DFT results

FrYO2 (P63/mmc) was studied in PET-MAD-S 1.6 (machine-learned potential), where its frequency of the lowest Γ-point optical mode (negative values denote imaginary frequencies) equals 25.09 cm-1.
Aluminum at the zinc position in CsCl-type YbZn (1 in 16) was studied in OFR2 (remark: doubtful), where its DOS within ~0.4 eV of EF equals 0.550 states/eV per atom.
Within r2SCAN+SOC, the (110) surface of Zr3RhN (Cmcm) (9.4 Å film) (remark: doubtful: it includes the strain energy of another functional's geometry) is found to have a specific surface energy of 2.07 J m⁻².
Within HSE06, the (11-20) facet of Hf₂N₂Se (No. 194) (7.2 Å film) is found to have an ionisation energy of 6.59 eV.